InPt9Ta2 [P4/mmm] by DFT-r2SCAN -> reflectance at 450 nm 60 %, reflectance at 550 nm 58 %, reflectance at 633 nm 55 %, reflectance at 650 nm 54 %
CuCo2Nb [P4/mmm] by DFT-r2SCAN -> reflectance at 450 nm 66 %, reflectance at 550 nm 67 %, reflectance at 633 nm 66 %, reflectance at 650 nm 66 %